Calculated properties

[LDA] ordered Sc2Te0.5Se0.5 (space group P2_1/m), Zr-for-Sc substitution (Zr_Sc) (11-fold site), sublattice concentration 1/16: electronic density of states near the Fermi level (within about 0.4 eV) = 0.974 states/eV per atom